Calculated properties

[a mean-field microkinetic model on rev-vdW-DF2 (worse than guessing on published processes)] thermal ALD of Cu on Cu(111) from [CuCl]3, then (CH3)2NNH2, doses: 10 Pa for 2 s then 100 Pa for 10 s, with 5 s purges (remark: this model missed its lab check; growth may be false or begin too cold, as the functionals may put it too far downhill; no growth of Cu): net growth per cycle (GPC) of Cu at 100 °C = 0.00 atoms/nm², net growth per cycle (GPC) of Cu at 200 °C = 0.00 atoms/nm², net growth per cycle (GPC) of Cu at 300 °C = 0.013 atoms/nm², net growth per cycle (GPC) of Cu at 400 °C = 0.027 atoms/nm²